r²SCAN+rVV10//rev-vdW-DF2 predicts that cyclo[C(CHCH)CHCHCHCH]/RuAl(100) adsorption system (Al-terminated surface) (remark: the same calculation in rev-vdW-DF2 missed its lab check) has a ΔEf [CH4(g)/H2(g) reference] of 8.43 eV. PBEsol on HSE06 geometries gives zirconium at the silicon position (Zr_Si) in β-Si3N4 (charge -1, spin 1/2, about Cs symmetry, nucleus: Si with 4 N at 1.72 to 1.76 Å, 3.58 Å from the atom with the most spin, mean of 2 alike) a Voronoi spin population of the atom of 0.006 electrons. ωB97X-D3(BJ) gives the transition state of the gas-phase reaction RuCp2 + Si(OH)3(Si(OH)3) → Ru(Si(OH)3)Cp + Si(OH)3(cyclo[CHCHCHCHCH]) (singlet path, step 2 of 2; second reactant: a molecular model of an oxygen vacancy, which is an Si-Si bond; surface modeled: silica) a r_Si–C (bond formed during the reaction) of 1.99 Å and a Si–C Mayer BO (bond made in the reaction) of 0.76. HSE06//r²SCAN+rVV10 gives the removal of one surface atom as SiCl(g) on H-passivated Si(111) (one H per top Si atom) in which 2.6 H/nm² have been swapped for Cl (simulation cell with a 1.15 nm² cross-section parallel to the surface) (remark: not checked against measurements; an upper bound) a minimum removal energy over the sites sampled, any ligands coming from the surface of 6.27 eV. CCSD(T)//PBE0-D3(BJ) predicts that the gas-phase reaction Bi(NMe2) → Bi + NMe2 (remark: not checked against measurements; a ground state's spin is unsure) has a bond-breaking enthalpy at 298 K of 141.6 kJ/mol. transition-state theory on optB88-vdW//r²SCAN+rVV10 gives the reaction O-H* + SnCl4 → O-SnCl3* + HCl on amorphous HfO2 surface with an OH density of 6.7 nm⁻² (A = 1.19 nm², P = 10 Pa) (remark: r2SCAN+rVV10 missed its lab check on sticking probabilities; a lower path may exist; one patch of a glass that a learned potential made; the saddle may be that of another motion) an Arrhenius parameter Ea for the rate constant from the adsorbed state at 250 °C of 1.29 eV, a log10 of the forward rate constant from the adsorbed state (s⁻¹) at 250 °C of 1.3, a log10 kr (reverse reaction, kr in s⁻¹) at 250 °C of 12.6 and a log10 γ (γ = reaction probability per collision) at 250 °C of 0.0. HSE06 on r²SCAN geometries gives an O atom (bonded to 4 Zn; 2.68 Å from the defect) at an O vacancy holding two H (charge 0; as two H on metals; the missing O was bonded to 1 Ga and 3 Zn; nearest metals Zn at 1.6 Å, Ga at 1.9 Å, Zn at 1.9 Å, Zn at 3.0 Å and Zn at 3.2 Å) in a-GaZnO (Ga:Zn = 1:2) (remark: such values missed their lab check; a learned potential made the glass) an oxygen-17 quadrupolar coupling C_Q of 3.08 MHz. DFT-r2SCAN predicts that an O atom (bonded to 3 Ga at 1.85 to 1.95 Å) in amorphous indium gallium zinc oxide with an atomic ratio of In:Ga:Zn = 2:3:1 (no defects, quench #1) (remark: such values missed their lab check; a learned potential made the glass) has an oxygen-17 quadrupolar coupling C_Q of 5.80 MHz and a ηQ of 0.23. ωB97M-V//ωB97X-D3(BJ) gives gaseous TiF2(OH)2 (name: difluorodihydroxotitanium) (remark: not checked against measurements) a first vertical ionization energy of 12.52 eV, an adiabatic ionization energy of 11.42 eV, an EA_v of 0.01 eV, an adiabatic electron affinity Eea of 1.05 eV and a vertical photodetachment energy of the anion of 1.99 eV. ωB97M-V/SMD//B3LYP-D4 gives the breaking of the Si-O bond in a cluster model of SiO2, Si(OH)2F-OSi(OH)3, on reaction with OH⁻ in the aqueous phase (3 extra explicit H2O, [etchant] = 1 M, associative pathway) (remark: this method missed its lab check) a gas-phase electronic term ΔE‡_gas of the Gibbs energy of activation at 25 °C of 17.6 kJ/mol, a continuum solvation correction ΔΔG_solv to the free-energy barrier at 25 °C of 21.9 kJ/mol, a ZPE correction to the activation free energy at 25 °C of -1.0 kJ/mol, a finite-temperature enthalpy correction to the Gibbs free energy barrier (without ZPVE) at 25 °C of -2.0 kJ/mol and a contribution of the entropy of activation to ΔG‡ at 25 °C (−TΔS‡) of 4.7 kJ/mol. PBEsol on HSE06 geometries predicts that Si on Ga's site next to Zn on Ga's site in InGaZnO4 (space group P2/m) (Ga and Zn ordered in rows, charge +1, spin 1/2, about C1 symmetry, nucleus: Si with 4 O at 1.64 to 1.68 Å, part of the defect, 5.18 Å from the atom with the most spin) (remark: the isotropic part lacks core polarization) has a ²⁹Si isotropic hf coupling (Axx + Ayy + Azz)/3 of 0.22 MHz and an A_dip(²⁹Si) (A∥ = A_iso + 2A_dip) of -0.07 MHz. B2GP-PLYP-D3(BJ)//ωB97X-D3(BJ) predicts that the gas-phase dissociative ionization e⁻ + AsCl2(SMe) → AsCl2 + SMe⁺ + 2 e⁻ (remark: not checked against measurements) has a thermodynamic threshold energy at 0 K of 11.61 eV. LDA on r²SCAN+rVV10 geometries gives a free-standing (01-11) film of 6 cation layers cut from hexagonal (P-3m1) La2O3 (5 H2O adsorbed per side per 55 Å², (2×1) surface unit cell, indices of the 3.9 × 3.9 × 6.1 Å bulk cell) (remark: not checked against measurements; sensitive to the arrangement of H) an absolute vacuum-level difference between the two surfaces of 0.00 eV. r²SCAN+rVV10 on r²SCAN geometries predicts that interstitially incorporated Ag in amorphous SiO2 (net charge -1, Fermi energy at midgap, cell average over ground-state sites) (remark: not checked against measurements; a learned potential made the glass) has an E_sol (ref. bulk Ag) of 4.43 eV and a solution energy relative to a free silver atom of 1.25 eV. HSE06 ΔSCF on r²SCAN+rVV10 geometries predicts that an F atom (in ClF, which has no bond to the surface; bonded to Cl) of reacted ClF3 (split into ClF (with no bond to the surface), CH3F (with CH3 from the slab, with no bond to the surface) and F (on Si)) on CH3-terminated α-cristobalite SiO2(101) (4.9 Si-CH3/nm²) (coverage = 0.61/nm2) (remark: not checked against measurements; other products may be lower; less sure, as electrons probably drifted into a level that the hole pulls down) has a chemical shift ΔEb of the F 1s photoelectron line against its mean position for the different Cl-bonded F atoms in ClF3 vapour of -0.99 eV. DFT-r2SCAN predicts that surface V_Pd on Pd2Si(11-20) (Fe2P prototype, Pd termination) (bulk-truncated surface, most stable termination) (remark: not checked against measurements; this ideal face wouldn't be stable in equilibrium; the crystal distorts easily, so it may depend on the cell) has an effective formation energy (stoichiometric bulk reference, 300 °C) of 0.08 eV.